Calculated properties

Ta$_2$CrFe (Fm$\bar{3}$m), (001) plane strained biaxially by +2% by PET-OMat-S (machine-learned potential) -> lowest zone-center optical phonon frequency (negative if imaginary) 147.2 cm⁻¹
MgZn$_5$O$_6$ (P$\bar{3}$m1) by DFT-r2SCAN -> lowest zone-center optical phonon frequency (negative if imaginary) 68.28 cm⁻¹, average high-frequency dielectric constant 4.395, static refractive index n(0) averaged over directions 2.096
In$_2$AlP$_2$As (P$\bar{3}$m1) by DFT-PBEsol -> lowest zone-center optical phonon frequency (negative if imaginary) 83.82 cm⁻¹, phonon-limited basal-plane resistivity at 300 K 38.31 μΩ·cm, ρ$_c$ (phonon-limited, 300 K) 40.08 μΩ·cm, electron-phonon coupling strength λ 0.880, electronic mean free path at T = 300 K 3.694 nm
TiMo7 (P4/mmm), -2% biaxial strain in the (001) plane by EAM (force field) -> lowest zone-center optical phonon frequency (negative if imaginary) 157.7 cm⁻¹
Cd$_2$Mn$_3$SSe$_4$ (R3m), constrained to the Cd$_2$Zn$_3$SSe$_4$ lattice by MACE-MPA-0 (machine-learned potential) -> lowest zone-center optical phonon frequency (negative if imaginary) 18.20 cm⁻¹
ordered Cs$_{0.5}$Rb$_{0.5}$BiS$_2$ (C2), [100]–[010] shear strain: +3.6% by PET-OMat-S (machine-learned potential) -> lowest zone-center optical phonon frequency (negative if imaginary) 34.46 cm⁻¹
Rh3Cu6InSn2 (C2/m), +4.5% shear strain between [010] and [100] by DFT-PBEsol -> lowest zone-center optical phonon frequency (negative if imaginary) 73.09 cm⁻¹
1T-PdSe2 (P-3m1), at 20 GPa by DFT-r2SCAN -> lowest zone-center optical phonon frequency (negative if imaginary) 119.0 cm⁻¹
ordered Ga$_{0.4}$Al$_{0.6}$As (Cm), -1.6% uniaxial strain parallel to [100] by SevenNet-0 (machine-learned potential) -> lowest zone-center optical phonon frequency (negative if imaginary) 74.55 cm⁻¹
CV$_2$ (P$\bar{3}$m1) by PET-OMat-S (machine-learned potential) -> lowest zone-center optical phonon frequency (negative if imaginary) 224.8 cm⁻¹
YCuOSe (P4/nmm), external pressure of 10 GPa by DFT (LDA) -> lowest zone-center optical phonon frequency (negative if imaginary) 95.46 cm⁻¹, average high-frequency dielectric constant 8.326, static refractive index n(0) averaged over directions 2.886, birefringence Δn (n$_e$ − n$_o$) -0.203
Sr$_2$CuInO$_3$S (P4/nmm), (001) plane strained biaxially by +1.6% by DFT-PBEsol -> lowest zone-center optical phonon frequency (negative if imaginary) -78.55 cm⁻¹